- InAl3As4 (space group P-43m), Sr on Al's site, an ordered alloy: r²SCAN Bader charge of the Sr atom in charge state -1 1.41 e